Simulation summary

Crystal; Case; Method; Remark; Result
C_O-F complex near the a-Al₂O₃/a-InGaZnO₄ interface; 1.2 Å deep in a-InGaZnO₄, measured from interface 1; r2SCAN; "one site in one model; one charge is only metastable; a nearby site is lower; a lower state of another sort isn't counted; includes a wider rearrangement of the stack; the same calculation in HSE06 missed its lab check"; Fermi level above the amorphous InGaZnO₄ VBM at which charge states +3 and +2 have equal formation energy 3.12 eV
an O vacancy near the interface of amorphous SiO2 on amorphous InGaZnO4 (model 2); 1.8 Å into the amorphous SiO2 from interface 2, at a site bonded to 1 In + 1 Si; r2SCAN; "one site in one model; one charge is only metastable; not converged with the cell's size; the same calculation in HSE06 missed its lab check"; "Fermi level above the amorphous InGaZnO₄ VBM at which charge states +2 and +1 have equal formation energy 2.45 eV; Fermi level above the amorphous InGaZnO₄ VBM at which charge states +2 and 0 have equal formation energy 1.96 eV"